Calculated properties

ωB97M-V//ωB97X-D3(BJ) predicts that bond scission in a free Se(CF3)Cl molecule to form SeCl and CF3 (remark: not checked against measurements) has a 0 K bond dissociation energy of 2.54 eV.